First-principles data

CH3C(O)CHCHCHCHCH(ads) → CH2C(O)CHCHCHCHCH(ads) + H(ads) on the Mo(110) surface
functional: harmonic transition-state theory on optB88-vdW//rev-vdW-DF2
remark: the same calculation in rev-vdW-DF2 missed its lab check on barriers
log10 of the rate constant of the forward reaction in s⁻¹ at 200 °C: 4.9
log10 of the rate constant of the forward reaction in s⁻¹ at 300 °C: 6.3
log10 of the rate constant of the forward reaction in s⁻¹ at 400 °C: 7.3
lg(k_rev/s⁻¹) at 300 °C, site-normalised, unit coverages: 0.7